Computed values

Within DFT-PBEsol, TiMn4In (space group F-43m) is found to have a bulk modulus B of 205 GPa.
NbRh (space group P4/mmm) was studied in TM, where its DOS within ~0.2 eV of EF equals 0.829 states/eV per atom and its Fermi-surface average of vF equals 5.999 10⁵ m/s.
ZrPd5Ga (space group P4/mmm) was studied in HISS (remark: without LO-TO splitting), where its highest optical phonon frequency at Γ equals 248 1/cm.
Ag3Ni3Al (space group R3m) was studied in SevenNet-l3i5 (machine-learned potential), where its E_f equals 0.0 eV/atom.
TiZnAl (space group P6_3/mmc) was studied in PBEsol+DMFT, where its largest local d moment surviving at long times in the paramagnet equals 0.151 μB, its largest instantaneous d-shell moment m_inst equals 1.706 μB and its quasiparticle mass enhancement equals 1.196.
Within MACE-MPA-0 (machine-learned potential), BaCuZn3 (space group Pm-3m) is found to have a min. optical phonon freq. at Γ (imag. as negative) of -48.19 1/cm.
Within PET-MAD-S 1.6 (machine-learned potential), CdPt4PdSb (space group P4/mmm) (remark: without LO-TO splitting) is found to have a highest optical phonon frequency at Γ of 208 1/cm.
ZrMn4In (space group F-43m) (up-up-down-down magnetic structure) was studied in DFT-HSE06, where its theoretical band gap equals 0.0 eV.
Within DFT-PBEsol, SrTaNO2 (space group P4mm) is found to have a me* of 0.46 m_e.
Fe5Pb (space group P4/mmm) was studied in PET-OMat-S (machine-learned potential), where its E_f equals 0.3 eV/atom.
Within optB88-vdW, AlIn3Br12 (space group C2) (under biaxial strain of +2.4% in the (100) plane, other dimensions fixed) is found to have a theoretical direct band gap of 2.584 eV.
Within PBEsol+DMFT, Mn2S3 (space group R-3c) (at 4.5 GPa) is found to have a theoretical band gap of 0.0 eV.